Q: What does harmonic transition-state theory on rev-vdW-DF2 give for the reaction Ru(dmpd)2* + O* → Ru(CH3C(CH)CHC(CH2)CH3)(dmpd)* + OH* on Ru(0001) (dmpd: 2,4-dimethylpentadienyl) (remark: this method missed its lab check on barriers; a lower path, on which other bonds change too, may exist; the barrier may be far too high, as the path may not begin at the reactant's lowest pose)?
A: The log10 of the forward rate constant in s⁻¹ (200 °C, per site at unit coverages) is -1.6, the log10 of the forward rate constant in s⁻¹ (300 °C, per site at unit coverages) is 1.0 and the log10 of the forward rate constant in s⁻¹ (400 °C, per site at unit coverages) is 2.8.

Q: What does ωB97M-V/SMD//B3LYP-D4 give for the second transition state in the aqueous cleavage of the Ge-N bond of GeF3-NH2 (a cluster model of the oxidised surface of a nitride of Ge) by HF (3 further explicit waters, etchant at 1 mol/L, associative path; at this point: 2 H transfers)?
A: The Ge-N Wiberg bond order (bond to the leaving group) is 0.80, the intrinsic atomic orbital charge on the central Ge is 1.87 e and the intrinsic atomic orbital charge on the leaving N is -0.94 e.

Q: What does HSE06 on r2SCAN geometries give for an O atom (bonded to 3 Ga; 2.64 Å from the defect) at an O vacancy with two H 3.9 and 4.1 Å away (charge 0; as two H on metals; the missing O was bonded to 3 Ga; the metals nearest to the vacant site are Ga at 2.1 Å, Ga at 2.1 Å, Ga at 2.8 Å, Ga at 2.9 Å and Ga at 2.9 Å) in amorphous In-Ga-O with In:Ga = 1:5 (remark: such values missed their lab check; a learned potential made the glass; includes a lasting rearrangement of the glass)?
A: The quadrupole coupling C_Q of ¹⁷O is 4.83 MHz.

Q: What does PBE0-D3(BJ)/SMD//B3LYP-D4 give for the aqueous cleavage of the Si-Si bond of SiF3-SiH2SiH3 (a cluster model of silicon) by OH⁻ (3 further explicit waters, etchant at 1 mol/L, associative path) (remark: this method missed its lab check; the change with temperature is unreliable)?
A: The log10 of the Eyring rate per bond in s⁻¹ (80 °C, 1 mol/L of etchant) is 3.6.

Q: What does LAK on r2SCAN geometries give for a Ga atom (bonded to 5 O; 3.70 Å from the defect) at an O vacancy holding two H (charge +2; as one H on metal and a hydroxyl; the missing O was bonded to 1 In and 2 Ga; nearest metals Ga at 1.9 Å, In at 2.2 Å, Ga at 2.5 Å, Ga at 2.8 Å and Ga at 3.6 Å) in amorphous In-Ga-O with In:Ga = 1:2 (remark: such values missed their lab check; a learned potential made the glass)?
A: The quadrupole coupling C_Q of ⁷¹Ga is -25.7 MHz.

Q: What does vdW-DF2 give for an otherwise bare (001) surface of tetragonal β-Mo$_2$N-type W$_2$N with adsorbed NH$_2$ (molecular adsorption, coverage 0.68 nm⁻²) (remark: the surface is metastable, as it has a lower form)?
A: The shortest bond from adsorbate N to surface W is 2.23 Å.

Q: What does r²SCAN give for an In atom (with a share of the trapped electrons; neighbours O at 2.13, 2.23, 2.24, 2.31 and 2.60 Å; nearest metal Ga at 2.76 Å; 2.87 Å from the defect) at an O vacancy holding one H (charge -1; as H on metal; the missing O was bonded to 2 In, 1 Ga and 1 Zn; nearest metals In at 2.1 Å, Zn at 2.1 Å, Ga at 2.3 Å, In at 2.9 Å and Ga at 3.4 Å) in amorphous In-Ga-Zn oxide (In:Ga:Zn = 2:3:1) (remark: such values missed their lab check, which had only other elements; a learned potential made the glass; it may ionize in a larger cell; metals trap two of the electrons, and in HSE06 such forms are almost never as stable as charge +1)?
A: The quadrupole coupling C_Q of ¹¹⁵In is -165 MHz and the field-gradient asymmetry η is 0.35.

Q: What does LDA give for NaCl-type GaN with 8.33% Li and 8.33% Ta substitution on the cation sublattice (zero pressure, one Ga$_{40}$Li$_4$Ta$_4$N$_{48}$ SQS) (remark: not checked against measurements)?
A: The lattice constant a is 4.211 Å.

Task: estimate the RPBE//r2SCAN+rVV10 result for the reaction H2O(g) → OH* + H* (dissociative adsorption; OH goes to the Ge atom and H to the Sn atom) at the two atoms of one dimer (bare Ge and bare Sn) on clean Ge(001) 2×1 (cell cross-section 2.56 nm² parallel to the surface) (remark: not checked against measurements).
Answer: adsorption energy before reaction (negative if bound) -0.21 eV and reaction energy (from the separated reactants to the product) -0.24 eV

Q: What does rev-vdW-DF2 give for the reaction Hf(MeCp)2* + H* → Hf(MeCp)* + MeCpH* on Hf/N-terminated HfN(100) (MeCpH: 1-methylcyclopentadiene) (remark: this method missed its lab check; only an estimate, as no saddle converged)?
A: The activation barrier from the separately adsorbed reactants is 1.62 eV.

Task: estimate the DD-PBE0 on HSE06 geometries result for a tungsten-for-gallium substitution (W$_{Ga}$) in zinc blende GaP in F$\bar{4}$3m (charge +1, spin 1, about Td symmetry, nucleus: W with 4 P at 2.36 Å, part of the defect and with the most spin) (remark: transition-metal guests' couplings missed their lab check; the orbital term is left out, and may be large; the isotropic part lacks core polarization).
Answer: axial ¹⁸³W hyperfine coupling b (A∥ = a + 2b) 0.00 MHz

Q: What does r2SCAN+rVV10 give for the reaction Hf(acac)2* + F* + Hacac(g) → Hf(acac)3* + HF(g) at a top Hf atom (originally bonded to 6 F) on glassy HfOF$_2$ (simulation cell with a 1.39 nm² cross-section parallel to the surface) (remark: not checked against measurements; a state may be metastable; crowded by its periodic images; one site of one small amorphous model)?
A: The reaction energy of the ligand's uptake is -0.20 eV.

Task: estimate the B3LYP-D4/C-PCM result for TS-1 of Si-Si bond breaking by the OH⁻ anion in the silicon model cluster SiH$_2$(SiH$_3$)-SiH$_3$ in aqueous solution (no further explicit waters, etchant at 1 mol/L, associative path; at this point: Si-O forms).
Answer: Si-Si distance (bond to the leaving group) 2.344 Å, magnitude of the imaginary frequency 51 cm-1, Si-O distance (forming bond) 3.123 Å and angle between the forming bond and the bond to the leaving group 71 degrees

Task: estimate the r2SCAN ΔSCF on r2SCAN+rVV10 geometries result for an S atom (in COS; bonded to C) of reacted COS (inserted into a surface Si-Si bond) on OH/H-terminated Si(100)-(2×1) (one of each per dimer, all OH on the same side of the dimer row) (adsorbed at a surface density of 0.85 × 10¹⁴ per cm²) (remark: not checked against measurements; the surface is metastable, as it has a lower form; other products may be lower; less sure, as electrons probably drifted into a level that the hole pulls down).
Answer: core-level S 2p3/2 binding-energy shift (relative to S bonded to C in gaseous COS) -4.54 eV and final-state (screening) part of the S 2p3/2 shift (relative to S bonded to C in gaseous COS) -3.08 eV

Task: estimate the harmonic transition-state theory on RPBE//rev-vdW-DF2 result for the transfer of one N(CH$_3$)$_2$ ligand from adsorbed Al(N(CH$_3$)$_2$)2(Me-amd) to the Al/Ru-terminated RuAl(110) surface to leave adsorbed Al(N(CH$_3$)$_2$)(Me-amd) (Me-amd: N,N'-dimethylacetamidinate) (remark: the reactant is unbound in this method, so this means little).
Answer: log10 of the forward rate constant in s⁻¹ (200 °C) 7.2, log10 of the forward rate constant in s⁻¹ (300 °C) 8.1 and log10 of the forward rate constant in s⁻¹ (400 °C) 8.8

Q: What does PBEsol (partly with r2SCAN force constants) + T-matrix and Boltzmann transport give for arsenic at an interstitial site (As$_{i}$) in 4H-SiC (4H, neutral, total moment 1 μ$_B$, 1×10²⁰ defects per cm³, T=300 K, relaxation-time approx.) (remark: the same calculation in r2SCAN missed its lab check; leaves out scattering by the defect's spin or reorientation; from a small supercell, whose images affect the defect strongly; rough, as a distortion around the defect is nearly unstable)?
A: The phonon frequency (below which 50% of the heat is carried) is 2.2 THz and the phonon mean free path (below which 50% of the heat is carried) is 1500 nm.

Task: estimate the G0W0 from r2SCAN + r2SCAN relaxation energies result for titanium at an interstitial site (Ti$_{i}$) in monoclinic Al$_7$BN$_8$ in Cm (ordered phase of the alloy) (remark: a lower state may be missing; the guest may have taken a host atom's site; less sure for a partly filled d or f shell; a charge may not be stable; the host's gap may be too narrow; not converged with the cell's size; not checked against measurements).
Answer: transition level above valence band (+2/+1) 3.40 eV

Q: What does r²SCAN give for an O atom (bonded to 2 Ga and 1 Zn; 3.43 Å from the defect) at interstitial H (charge +1; as a hydroxyl; nearest metals Ga at 2.4 Å, Ga at 2.6 Å, Ga at 2.8 Å, In at 3.1 Å and Zn at 3.1 Å) in amorphous mixed oxide of indium, gallium and zinc in the atomic proportions 2:1:1 (remark: not checked against measurements; a learned potential made the glass; without the cell's charged background, about 0.2 eV higher per unit of positive charge; with the core hole its sign may differ)?
A: The initial-state O 1s binding-energy shift (relative to its element's mean in the defect-free film) is -0.17 eV and the initial-state O 1s binding-energy shift (relative to the same atom without the defect) is -0.01 eV.

Task: estimate the PBEsol (partly with r2SCAN force constants) + T-matrix result for a lead-for-gallium substitution (Pb$_{Ga}$) in rhombohedral ZnInGaO$_4$ in R3m (ordered structure, +1 charge state) (remark: not checked against measurements; the defect's scattering is probably a little low; a charged defect's resonance can depend on the cell's size; the real, disordered material conducts heat much less well).
Answer: lowest resonant phonon-scattering frequency (sharp or broad, from the scattering phase shifts) 2.3 THz

Task: estimate the PBEsol ΔSCF on r2SCAN+rVV10 geometries result for a C atom (in a molecule with no bond to the surface; bonded to 3 H and C) of intact adsorbed acetic acid on α-quartz SiO2(0001) with 9.7 geminal silanols per nm² (coverage 0.70 per nm²) (remark: its lab check passed, but had no case like this).
Answer: core-level C 1s binding energy (from the vacuum level of the adsorbate-free surface, calibrated to one measured line) 291.61 eV

Q: What does HSE06 ΔSCF on r2SCAN+rVV10 geometries give for a Cl atom (in ClH2Si; bonded to Si) of reacted SiH2Cl2 (split into ClH2Si (on O) and Cl (on In)) on clean In$_2$O$_3$(111) (bixbyite, space group Ia-3) (adsorbed at a surface density of 0.56 × 10¹⁴ per cm²) (remark: not checked against measurements; other products may be lower)?
A: The core-level Cl 2p3/2 binding-energy shift (relative to Cl bonded to Si in gaseous SiH2Cl2) is -0.70 eV.

Task: estimate the DD-r2SCAN result for gold at an interstitial site (Au$_{i}$) in zinc blende GaAs in F$\bar{4}$3m (overall spin moment 1 μB when the defect charge is 0, 0 μB when it is -1, metastable arrangement when it is -1) (remark: one charge is never the lowest (negative U); such values missed their lab check).
Answer: emission width at 0 K (hole capture at charge -1) 0.13 eV

Q: What does HSE06 ΔSCF on r2SCAN+rVV10 geometries give for a surface Al atom (bonded to 3 N, and to F of the adsorbate; 0.1 Å above the adsorbate-free surface's top heavy atom; one of 2 alike) beside reacted BF3 (split into BF2 (on Al and N) and F (on Al)) on bare AlN(10-10) (coverage 1.08 per nm²) (remark: its lab check passed, but had no case like this; its calibration, in a metal, may not carry over; other products may be lower)?
A: The core-level Al 2p3/2 binding energy (from the vacuum level of the adsorbate-free surface, calibrated to one measured line) is 78.37 eV.

Q: What does PBEsol on HSE06 geometries give for the zirconium–vacancy complex (Zr$_{La}$–Vac$_{O}$) in A-type La$_2$O$_3$ (charge +2, spin 1/2, on the O site with 4 La at a mean 2.39 Å, about C3v symmetry, nucleus: La with 7 O at 2.37 to 2.72 Å, 3.92 Å from the atom with the most spin, mean of 3 alike)?
A: The net spin on the atom (in its Voronoi cell) is 0.003 electrons.